First-principles data

| crystal | symmetry | case | theory | remark | result | observed |
|---|---|---|---|---|---|---|
| Cu2OSe | C2 | - | PET-OMat-S (machine-learned potential) | - | bulk elastic modulus 89 GPa | - |
| InGaO3 II | - | biaxial ε_∥ = -4.5%, (11-20) plane | GLLB-SC | - | hole conductivity effective mass (directional harmonic mean) 1.780 m₀ | - |
| ordered ZrMo0.5W0.5Si4 | C222 | - | PBE | - | calculated density 6.286 g/cm3; mean nearest-neighbour (NN) spacing 2.560 Å; a-axis length 8.609 Å; b-axis lattice constant 8.689 Å; lattice parameter c 4.852 Å; average distance from the Zr site to its 14 nearest neighbors 2.908 Å | - |
| ordered In0.5Al0.5Sb | P3m1 | - | PBEsol | without LO-TO splitting | highest Γ-point phonon frequency 305 cm^-1 | - |
| tin zirconium selenide SnZrSe4 | I-4 | biaxial ε_∥ = +1%, (001) plane | r²SCAN | - | m_e* 0.66 m₀ | - |
| cubic zirconium oxysulfide | - | biaxial ε_∥ = +2.25%, (001) plane | PET-OMAD-S (machine-learned potential) | - | strain energy 9.604 meV per atom; direction-averaged in-plane stress σ_ip (positive for tension) 4.458 GPa | - |
| rubidium lithium copper oxide RbLi2CuO2 | I4mm | - | MACE-MPA-0 (machine-learned potential) | doubtful: it relaxed to a cell whose proportions differ from the given one's by over 8% | bulk elastic modulus 52 GPa | - |
| α-magnesium antimonide | - | ε_[0001] = +1.6%, uniaxial | PET-OMat-S (machine-learned potential) | without LO-TO splitting | highest Γ-point phonon frequency 236 cm^-1 | - |
| magnesium nickel phosphide Mg3Ni20P6 | Fm-3m | - | PBE | - | a-axis length 11.09 Å | a = 11.113 Å (C6Cr23 type) |
| LaSb2As3 | P-6m2 | biaxial ε_∥ = +0.75%, (10-10) plane | LDA | doubtful | electronic DOS in a window of about ±0.2 eV centered on the Fermi energy 0.389 states/eV per atom | - |
| Fe2Ni | Fd-3m | - | MACE-MPA-0 (machine-learned potential) | - | formation energy 0.19 eV/atom | - |
| lead lanthanum niobium oxide Pb2LaNbO6 | Pmm2 | - | vdW-DF-cx | doubtful: it includes the strain energy of another functional's geometry | formation energy -2.34 eV/atom | - |
| WMoO6 | P4/mmm | - | SevenNet-0 (machine-learned potential) | without LO-TO splitting | highest Γ-point phonon frequency 839 cm^-1 | - |
| Ti3TaNb4Ru8 intermetallic | P4mm | under biaxial strain of +1% in the (100) plane, other dimensions fixed | PBE | doubtful | strain energy 4.246 meV per atom | - |
| tungsten ditelluride (WTe2) | - | 2D form | LDA | - | conduction band minimum below the vacuum level 3.71 eV | - |
| h-magnesium oxide | P63/mmc | - | r²SCAN | - | energy relative to the rock-salt phase 62.09 meV per atom | - |